First-principles data

Crystal & Space group & Case & Method & Remark & Result \\
\hline
FeCo3 & Pmm2 & -3% biaxial strain in the (010) plane & EAM (force field) & - & volume 10.7 Å³/atom \\
Mn3Co3Pt2 & P4mm & +2.4% uniaxial strain along [110] & DFT-PBE & not the ground state & lattice constant a 3.847 Å; lattice constant c 7.284 Å; density 11.27 g/cm³; mean distance to the nearest neighbour 2.574 Å; shortest distance from Mn to its first shell of neighbours 2.574 Å; longest distance from Mn to its first shell of neighbours 2.818 Å \\
SnSi6C3 & Cm & at 9 GPa & DFT-PBEsol & - & longest distance from C to its first shell of neighbours 1.894 Å; change in volume -5.878 % \\
In4Sb3P & P-43m & - & DFT-PBE & - & volume 33.8 Å³/atom \\
ordered Al0.75In0.25P & P-43m & +0.5% biaxial strain in the (001) plane & SevenNet-l3i5 (machine-learned potential) & - & volume 22.3 Å³/atom \\
ordered WS0.5Se0.5Te & P3m1 & - & DFT (LDA) & - & volume 21.0 Å³/atom \\
NaAu2N & P4/mmm & - & DFT-PBEsol & doubtful & elastic constant C44 6.11 GPa; Poisson's ratio (Hill average) 0.353 \\
Fe3PtNi8 & C2/m & - & DFT-PBEsol & - & lattice constant a 8.685 Å; lattice constant b 5.018 Å; lattice constant c 6.116 Å; density 10.37 g/cm³; mean distance to the nearest neighbour 2.466 Å; β of the conventional cell 90.00 ° \\
ordered Mg0.25Cd0.75Se0.5Te0.5 & P3m1 & - & DFT-PBEsol & - & volume 30.6 Å³/atom \\
ordered Hf0.5Ti0.5O2 & I41md & +1.5% biaxial strain in the (001) plane & DFT-PBE & - & mean electron mass 1.41 m_e \\
Na2MnGeO4 & Pc & - & PBE+U & - & largest spin moment on one atom 4.580 μB \\
Sc2GeHfO6 & R-3 & at 3 GPa & DFT-r2SCAN & - & hole mass (harmonic mean over directions) 1.237 m_e \\